DFT results

Calculations on a Ga atom (bonded to 5 O; to 4 O without the defect; 2.78 Å from the defect) at interstitial H (charge -1; as H on metal; nearest metals In at 1.8 Å, Ga at 2.1 Å, Ga at 2.6 Å, Ga at 2.8 Å and Ga at 2.8 Å) in amorphous phase of InGaZnO4 (3 K/ps quench) with HSE06 on r2SCAN geometries (remark: such values missed their lab check; a learned potential made the glass; usually not the lowest form at this charge; includes a lasting rearrangement of the glass) yield a ⁷¹Ga QCC (C_Q) of -10.0 MHz.